DFT results

Task: estimate the r2SCAN+U and HSE06 result for MnO6PdTe [P-31c, no. 163].
Answer: low-frequency dielectric constant 11.8

Task: estimate the r²SCAN result for BaAg2GeS4 [I-42m] (remark: has imaginary modes).
Answer: low-frequency dielectric constant 10.6